DFT results

* monoclinic C2 Nb1 Ta1 in No. 12: PET-OMat-S (machine-learned potential) lowest ω_opt(Γ) (< 0 if imaginary) 81.77 1/cm
* tetragonal Fe1 Mn2 Ni1 in No. 123: LDA lowest ω_opt(Γ) (< 0 if imaginary) 215.2 1/cm
* monoclinic Co3 Ge4 Pd1 in No. 12: MACE-MPA-0 (machine-learned potential) lowest ω_opt(Γ) (< 0 if imaginary) 60.71 1/cm
* trigonal C1 N3 Ta2 W2 in No. 156: MACE-MPA-0 (machine-learned potential) lowest ω_opt(Γ) (< 0 if imaginary) 66.73 1/cm
* ZrNiSi2 in Pmn21: PET-OMat-S (machine-learned potential) lowest ω_opt(Γ) (< 0 if imaginary) 104.3 1/cm
* In2AlAs2Sb in P3m1: GGA-PBEsol lowest ω_opt(Γ) (< 0 if imaginary) 29.28 1/cm
* W3S4Se2 in Cm: optB88-vdW lowest ω_opt(Γ) (< 0 if imaginary) 101.3 1/cm
* CuInSSe in R3m: GGA-PBE lowest ω_opt(Γ) (< 0 if imaginary) 39.56 1/cm
* monoclinic Ag1 In1 Sn1 in No. 8: PET-OMat-S (machine-learned potential) lowest ω_opt(Γ) (< 0 if imaginary) 34.63 1/cm
* monoclinic Ga6 S2 Se3 Te1 in No. 8: PET-MAD-S 1.6+D3(BJ) (machine-learned potential) lowest ω_opt(Γ) (< 0 if imaginary) 56.91 1/cm
* monoclinic Hf2 N4 Ti1 Zr1 in No. 12: PET-OMat-S (machine-learned potential) lowest ω_opt(Γ) (< 0 if imaginary) 116.2 1/cm
* rhombohedral Al1 Ga4 N3 P2 in No. 160: MACE-MPA-0 (machine-learned potential) lowest ω_opt(Γ) (< 0 if imaginary) 65.00 1/cm
* rhombohedral Cd1 N2 Zr1 in No. 166: GGA-PBEsol lowest ω_opt(Γ) (< 0 if imaginary) 72.47 1/cm
* trigonal C3 Nb1 Ta2 in No. 164: PET-OMAD-S (machine-learned potential) lowest ω_opt(Γ) (< 0 if imaginary) 88.59 1/cm
* tetragonal Ag2 Hg1 Si1 Te4 in No. 121: MACE-MPA-0 (machine-learned potential) lowest ω_opt(Γ) (< 0 if imaginary) 30.05 1/cm
* orthorhombic Nb1 Si4 Ti1 in No. 22: PET-MAD-S 1.6 (machine-learned potential) lowest ω_opt(Γ) (< 0 if imaginary) 199.9 1/cm
* HfZrTi2N2 in Cmmm: PET-OMat-S (machine-learned potential) lowest ω_opt(Γ) (< 0 if imaginary) 56.86 1/cm
* tetragonal Co1 Fe2 Ni1 in No. 119: PET-OMat-S (machine-learned potential) lowest ω_opt(Γ) (< 0 if imaginary) 182.4 1/cm
* monoclinic Ag1 As4 Co1 in No. 14: PET-OMat-S (machine-learned potential) lowest ω_opt(Γ) (< 0 if imaginary) 78.97 1/cm
* trigonal Cd1 Hg1 S1 Te1 in No. 156: SevenNet-l3i5 (machine-learned potential) lowest ω_opt(Γ) (< 0 if imaginary) 24.59 1/cm
* WSiC2 in P63mc: SevenNet-l3i5 (machine-learned potential) lowest ω_opt(Γ) (< 0 if imaginary) 55.23 1/cm
* tetragonal N1 Ru1 Ta1 in No. 129: PET-OMat-S (machine-learned potential) lowest ω_opt(Γ) (< 0 if imaginary) 70.17 1/cm
* orthorhombic Al3 N2 P1 in No. 36: GGA-PBE lowest ω_opt(Γ) (< 0 if imaginary) 168.7 1/cm, average high-frequency dielectric constant 6.717
* tetragonal C2 Hf3 N1 in No. 139: GGA-PBEsol lowest ω_opt(Γ) (< 0 if imaginary) 137.2 1/cm